Compound	Symmetry	Case	Theory	Remark	ΔE_sub [eV]
SrRhZnIn	R3m	Au substituting for Rh, 1 in 8	SevenNet-0 (machine-learned potential)	-	-0.30
ordered Mg0.2Zn0.8O	Immm, no. 71	cadmium-for-zinc substitution (CdZn) (site 1 of 2), substituted fraction x = 1/20	vdW-DF3-opt2	doubtful: it includes the strain energy of another functional's geometry	1.11
CaNb2Ru3	P4/mmm, no. 123	iridium-for-ruthenium substitution (IrRu) (14-fold site), substituted fraction x = 1/12	MS-B86bl	doubtful: it includes the strain energy of another functional's geometry	0.05
ordered Ru2ZnSn0.5Ge0.5	P4/mmm, no. 123	antimony-for-tin substitution (SbSn), substituted fraction x = 1/4	DFT (r2SCAN)	-	-0.26
VPt3S2Se6	-	phosphorus-for-sulfur substitution (P_S) (next to 3 Pt) in a sheet, substituted fraction x = 1/6	DFT (PBEsol)	-	0.75
Zr3Fe	P4/mmm, no. 123	zinc-for-iron substitution (ZnFe), substituted fraction x = 1/8	hybrid DFT (HSE06)	doubtful: it includes the strain energy of another functional's geometry	-0.96
La2Ni4AlP3	P-4m2	Zn substituting for Al, 1 in 4	r2SCAN+rVV10+SOC	-	0.46
Cd6S4SeTe	P1	Mn substituting for Cd (next to 2 S, 1 Se and 1 Te), 1 in 12	mBEEF	doubtful: it includes the strain energy of another functional's geometry	-0.34
Sc3Ni7P4	C2/m, no. 12	copper-for-nickel substitution (CuNi) (site 2 of 4), substituted fraction x = 1/14	r2SCAN+rVV10	doubtful: it includes the strain energy of another functional's geometry	0.51
TiCoNiGa	F-43m	Mo substituting for Ti, 1 in 8	DFT (r2SCAN)	-	1.90
Ca4PdO6	R-3c, no. 167	sulfur-for-oxygen substitution (SO), substituted fraction x = 1/24	DFT (r2SCAN)	-	2.81
ordered Sn0.8Ge0.2Se	I4, no. 79	antimony-for-germanium substitution (SbGe), substituted fraction x = 1/4	DFT (PBEsol)	doubtful	0.44
MgSnPAs	I212121	Bi substituting for Sn, 1 in 8	DFT-LDA	doubtful: it includes the strain energy of another functional's geometry	1.25
Ba2LaRuO6	R-3, no. 148	carbon-for-oxygen substitution (CO), substituted fraction x = 1/18	hybrid DFT (HSE06)	not the ground state	5.92
Hf4AuC2S	P-6m2	B substituting for C, 1 in 8	OFR2	doubtful: it includes the strain energy of another functional's geometry	0.88
AgAlSnSe4	Imma, no. 74	mercury-for-aluminum substitution (HgAl), substituted fraction x = 1/4	PET-OMat-S (machine-learned potential)	-	2.46
copper (Cu)	C2/m, no. 12	palladium on a lattice site (PdCu) (site 1 of 2), substituted fraction x = 1/27	r2SCAN+rVV10	doubtful: it includes the strain energy of another functional's geometry	-0.35
ordered In0.25Ga0.75	P4mm, no. 99	cadmium-for-indium substitution (CdIn), substituted fraction x = 1/8	DFT (PBEsol)	-	0.06
gadolinium orthovanadate (GdVO4)	I4_1/amd, no. 141	lutetium-for-gadolinium substitution (Lu_Gd), substituted fraction x = 1/6	hybrid DFT (HSE06)	-	0.11
ordered Ge0.625Si0.375	P-4m2, no. 115	phosphorus-for-germanium substitution (PGe) (site 3 of 3), substituted fraction x = 1/20	DFT (r2SCAN)	-	0.62
TaSe3	P21/m	Pt substituting for Ta (site 2 of 2), 1 in 8	MACE-MPA-0 (machine-learned potential)	doubtful: it includes the strain energy of another functional's geometry	2.66
Ca3SiO	Imma, no. 74	phosphorus-for-silicon substitution (PSi), substituted fraction x = 1/8	r2SCAN+D3(BJ)-ATM	doubtful	-0.96
Sr3Ti2RhO9	P-3m1, no. 164	iron-for-titanium substitution (FeTi), substituted fraction x = 1/6	DFT (PBEsol)	doubtful: the cell isn't fully relaxed	6.23
HfZr4Zn3	P4/mmm, no. 123	niobium-for-zirconium substitution (NbZr) (next to 4 Hf, 4 Zn and 4 Zr), substituted fraction x = 1/16	hybrid DFT (HSE06)	doubtful: it includes the strain energy of another functional's geometry	0.63
MgScAg2F7	Imm2, no. 44	oxygen-for-fluorine substitution (OF) (site 1 of 6), substituted fraction x = 1/28	DFT (PBEsol)	-	3.17
Ti2WMoC3	P1, no. 1	hafnium-for-titanium substitution (HfTi) (site 2 of 2), substituted fraction x = 1/8	PET-OMat-S (machine-learned potential)	-	0.10
As2SSe2	C2/m, no. 12	silicon-for-arsenic substitution (SiAs) (6-fold site), substituted fraction x = 1/12	mBEEF	doubtful: it includes the strain energy of another functional's geometry	-0.27
MgZrPtPd	F-43m, no. 216	copper-for-magnesium substitution (CuMg), substituted fraction x = 1/8	PET-OMat-S (machine-learned potential)	-	0.96
CaMo2O4	Imma, no. 74	chromium-for-molybdenum substitution (CrMo), substituted fraction x = 1/8	rev-vdW-DF2	doubtful: it includes the strain energy of another functional's geometry	-1.16
PdNi2Si4	R-3m	Ga substituting for Si (9-fold site), 1 in 16	hybrid DFT (HSE06)	-	-0.16
Cu2ZnSiS2Te2	C2, no. 5	arsenic-for-sulfur substitution (AsS), substituted fraction x = 1/8	hybrid DFT (HSE06)	doubtful: it includes the strain energy of another functional's geometry	1.56
ordered Cs0.75Rb0.25Br	I4/mmm, no. 139	barium-for-rubidium substitution (BaRb), substituted fraction x = 1/5	MACE-MPA-0 (machine-learned potential)	-	-0.32